First-principles data

When a Fe substitutional on Si (Fe_Si) in alpha-quartz SiO₂ [P3₂21, #154] (charge -1, spin 5/2, about C2 symmetry, nucleus: Fe with 4 O at 1.83 to 1.84 Å, part of the defect and with the most spin) is calculated with DFT-HSE06 (remark: transition-metal guests' couplings missed their lab check; the orbital term is left out, and may be large), the A_iso(⁵⁷Fe) is -19.6 MHz and the b(⁵⁷Fe) in A∥ = a + 2b is -0.07 MHz.
When Fe on Hf's site in monoclinic HfO2 [P21/c] (charge 0, spin 2, about C1 symmetry, nucleus: Fe with 6 O at 1.82 to 2.26 Å, part of the defect and with the most spin) is calculated with DFT-HSE06 (remark: transition-metal guests' couplings missed their lab check; the ground state is unsure; the orbital term is left out, and may be large), the A_iso(⁵⁷Fe) is -16.5 MHz and the b(⁵⁷Fe) in A∥ = a + 2b is 2.72 MHz.
We ran DFT-HSE06 on Fe in an interstitial position next to substitutional B (Feᵢ–B_Si) in c-Si (charge +1, spin 2, about Cs symmetry, nucleus: Fe with 1 B at 2.17 Å and 9 Si at 2.44 to 2.87 Å, part of the defect and with the most spin) (remark: transition-metal guests' couplings missed their lab check; the orbital term is left out, and may be large) and found that its A_iso(⁵⁷Fe) is -13.0 MHz and its b(⁵⁷Fe) in A∥ = a + 2b is 3.22 MHz.
When a Fe substitutional on Zr (Fe_Zr) in baddeleyite (ZrO₂) (charge +2, spin 3, about C1 symmetry, nucleus: Fe with 6 O at 1.80 to 2.21 Å, part of the defect and with the most spin) is calculated with PBEsol on HSE06 geometries (remark: transition-metal guests' couplings missed their lab check; not a gapped ground state in this method; the orbital term is left out, and may be large), the A_iso(⁵⁷Fe) is -7.39 MHz and the b(⁵⁷Fe) in A∥ = a + 2b is 2.53 MHz.